1. diffusion of the N vacancy along the (10-12) twin boundary in WC-type TaN: RPBE (remark: not checked against measurements) point-defect segregation energy from bulk TaN (negative if exothermic) -1.72 eV